Computed values

orthorhombic CoAgCu (space group Imm2), pressure: 6 GPa; GGA-PBEsol (remark: doubtful: the average over energy may be far from the value at the Fermi level itself, and can even change the other way); density of states within about 0.2 eV of the Fermi level 1.344 states/eV per atom